Calculated properties

We ran AM05 on Sr₄AgAu₃Bi₄ (space group P4̄3m) and found that its bulk modulus K is 50 GPa.

We ran DFT-PBEsol on Mg₃LuSc₂N₃O₃ (space group C2/m) and found that its bulk modulus K is 177 GPa.